Computed values

[CCSD(T)//ωB97X-D3(BJ)] gas-phase dissociative ionization e⁻ + HfMe4 → HfMe3⁺ + CH3 + 2 e⁻ (remark: not checked against measurements): 0 K thermochemical threshold energy = 9.77 eV
[r2SCAN + defect scattering theory] pentatitanium trisilicide (P63/mcm), off-center O on Si's site (remark: not checked against measurements; only the initial slope, as a whole at.% may add far less): direction-averaged residual resistivity per atomic percent in the dilute limit = 50.9 μΩ cm per at.%, specific residual resistivity along the a axis (dilute limit) = 65.0 μΩ cm per at.%, residual resistivity increase per at.% of defects along [001], dilute limit = 22.7 μΩ cm per at.%
[RPBE//rev-vdW-DF2] CH3C(CH2)(CH3)NH2* dissociation to CH3C(CH)(CH3)NH2* + H* at the (111) surface of copper: forward activation barrier from the adsorbed reactant = 1.31 eV
[RPBE//r2SCAN+rVV10] Co(0001) clean surface, reaction HfCl4 → HfCl3* + Cl* (dissociative adsorption), 0.84 nm² cell (remark: not checked against measurements): adsorption energy before reaction (negative if bound) = 0.11 eV, reaction energy from separated reactants to product = -0.13 eV
[transition-state theory on PBE0-D3(BJ)] the gas-phase reaction In(tBu)3 → InH(tBu)2 + Me2C=CH2 (remark: not checked against measurements): log10 of the high-pressure-limit rate constant in s⁻¹ at 200 °C = -3.5, log10 of the high-pressure-limit rate constant in s⁻¹ at 300 °C = -0.6, log10 of the high-pressure-limit rate constant in s⁻¹ at 400 °C = 1.5
[r2SCAN on HSE06 geometries] monoclinic hafnium oxide (P21/c), Co in an interstitial position (Co_{i}), charge 0, spin 1/2, about C1 symmetry, nucleus: O with 4 Hf at 2.10 to 2.29 Å, 2.89 Å from the atom with the most spin (remark: in a test radical the isotropic part was over 25% off the all-electron value): ¹⁷O isotropic hyperfine coupling constant = 11.6 MHz, anisotropic ¹⁷O hyperfine coupling constant b (A∥ = a + 2b) = 3.50 MHz
[ωB97M-V/SMD//B3LYP-D4] the aqueous cleavage of the Ga-As bond of Ga(OH)2(H2O)-AsH2 (a cluster model of GaAs) by H3PO4, 4 further explicit waters, etchant at 1 mol/L, a path on which the metal first binds the new group (remark: this method missed its lab check; includes the metal's uptake of water; the metal may hold too few waters): ΔG(separated reactants → reactant complex) at 25 °C = -20.2 kJ/mol, ΔG_TS1 relative to the sum of the isolated reactants (Ga–O bond making, T = 25 °C) = 9.7 kJ/mol, ΔG for forming the first intermediate, with the bond unbroken and a new non-water ligand on the metal, from the separate reactants at 25 °C = -34.5 kJ/mol, TS2 free energy vs. free reactants (2 H transfers, 25 °C) = 47.0 kJ/mol, G_rel of intermediate 2 after coordination of a new non-water ligand to the metal and before bond cleavage (25 °C, reference: separated reactants) = -5.0 kJ/mol, Gibbs free energy of TS3 (Ga-As bond cleavage) relative to the separated reactants at 25 °C = 0.0 kJ/mol
[r2SCAN] C-decorated Σ3(112)/[1-10] STGB in fcc-Rh, 1.41 solute atoms per nm² (remark: this method missed its lab check): min. E_seg, E(most stable segregation site) − E(most stable site in bulk Rh) = -0.46 eV
[scalar-relativistic r2SCAN] Li–Co pair (neutral atoms, isolated), lowest electronic state found, classical scattering by the repulsive part of the potential, by centre-of-mass energy (remark: not checked against measurements): momentum-transfer cross section at 100 eV = 1.42 Å², momentum-transfer cross section at 300 eV = 0.724 Å², momentum-transfer cross section at 1000 eV = 0.298 Å², momentum-transfer cross section at 3000 eV = 0.115 Å²
[HSE06] α-alumina, substitutional C on the O site (CO), in its lowest form at each charge (remark: not checked against measurements): V_rel (q = -2, EF = VBM) = 12.3 Å³, relaxation volume for q = -2, EF at the CBM = -4.2 Å³, dE_f/dε_∥ ((001) biaxial strain, tension positive, charge state -2, EF = E_VBM) = -452 meV/%, strain derivative of the defect formation energy for uniaxial stress along [100] (tensile strain positive), charge state -2, EF at the VBM, minimum over defect orientations = -192 meV/%, upper limit over orientations of the formation energy vs. tensile strain slope, uniaxial stress along [100], charge -2, Fermi energy at the valence band edge = -126 meV/%
[HSE06] bixbyite indium oxide (Ia-3), substitutional Mn on the In site (MnIn), charge 0, spin 2, on the In site with 6 O at a mean 2.19 Å, about C2 symmetry, nucleus: Mn with 6 O at 1.93 to 2.30 Å, part of the defect and with the most spin (remark: transition-metal guests' couplings missed their lab check; the orbital term is left out, and may be large): smallest-magnitude principal value of the ⁵⁵Mn hyperfine tensor = -43.1 MHz, principal value of A(⁵⁵Mn) with the second-largest magnitude = -129 MHz, largest-magnitude principal value of the ⁵⁵Mn hyperfine tensor = -130 MHz, contact hyperfine coupling of manganese-55 arising from core spin polarization = -250 MHz
[PBEsol] antipolar orthorhombic (Pbca) ZrO2 with Gd on 6.25% of the cation sites and compensating vacancies on 1.56% of the O sites, clamped to the polar phase's (111) plane at -3% biaxial strain, in its own lowest orientation, one quasi-random Zr30Gd2O63 cell (remark: not checked against measurements): shortest pseudocubic lattice parameter = 5.007 Å, intermediate axis length of the pseudocubic unit cell = 5.065 Å, longest pseudocubic lattice constant = 5.205 Å
[r2SCAN+rVV10] amorphous phase of Na2Si2O5, reaction Si-O + H2O → Si-OH + H-O of one molecule with one Si-O bond, at one 1.67 Å bond picked for a low product, with the attacked Si bonded to 4 O, and the leaving O to 2 Si and 1 Na at angles of 92° and 150° to the bond, with the molecule beside it, before it reacts (remark: a learned potential made the glass; other bonds change too): Si–O distance (attacked atom to leaving atom) = 1.67 Å, distance between the attacked Si and the O of the molecule = 3.19 Å, distance d(O–H) between the molecule's O and the H being transferred = 0.98 Å, distance between the leaving O and the transferred H = 2.53 Å
[r2SCAN-D4//rev-vdW-DF2] solid Cu(C7H12NS2)2 (C7H12NS2 has SMILES S=C([S-])N1CCCCCC1), molecular crystal, space group P21/c, 2 formula units per primitive cell (remark: the same calculation in rev-vdW-DF2 missed its lab check on differences between like compounds): ΔE_sub (static, no vibrations) = 172.5 kJ/mol, enthalpy of sublimation at 298 K, estimated as the static sublimation energy minus 2RT = 167.5 kJ/mol, D4 dispersion contribution to the static sublimation energy = 106.0 kJ/mol
[r2SCAN] dimolybdenum nitride (I41/amd), diffusion of interstitial Ti: Bader charge on Ti in the most stable configuration = 1.26 e, m_Ti, lowest-energy state = 0.0 μB, relaxation volume in the lowest-energy state = 19.6 Å³, closest Ti-N contact in the lowest-energy structure = 2.00 Å, closest Ti-Mo contact in the lowest-energy structure = 2.28 Å
[r2SCAN] non-polar Pbcn phase of Hf0.5Zr0.5O2 with 6.25% of the cations replaced by Sc and 6.25% by Ta, stress-free, one quasi-random Hf14Zr14Sc2Ta2O64 cell (remark: not checked against measurements): shortest pseudocubic lattice parameter = 4.925 Å, intermediate axis length of the pseudocubic unit cell = 5.219 Å, longest pseudocubic lattice constant = 5.729 Å